Zr2Nb [C2/m] by r2SCAN → interband contribution to ε2 at 0.5 eV 128, interband contribution to ε2 at 0.75 eV 80, interband contribution to ε2 at 1 eV 57, interband contribution to ε2 at 1.25 eV 36, interband contribution to ε2 at 1.5 eV 26, interband contribution to ε2 at 2 eV 17